Simulation summary

| compound | symmetry | method | result |
|---|---|---|---|
| Y3Pd3Zn2Cd | Amm2 | r2SCAN | mean separation ⟨d⟩ between cadmium and its 4 closest neighbors 2.813 angstrom |
| monoclinic Cd2Hg2S3Se | Pm, no. 6 | PBEsol | mean separation ⟨d⟩ between cadmium and its 4 closest neighbors 2.546 angstrom |
| monoclinic As2CdGe2P2Zn | C2, no. 5 | PBEsol | mean separation ⟨d⟩ between cadmium and its 4 closest neighbors 2.550 angstrom; mean separation ⟨d⟩ between zinc and its 4 closest neighbors 2.414 angstrom |
| monoclinic CdMg5Se6 | C2/m, no. 12 | r2SCAN | mean separation ⟨d⟩ between cadmium and its 4 closest neighbors 2.807 angstrom; mean separation ⟨d⟩ between magnesium and its 4 closest neighbors 2.741 angstrom |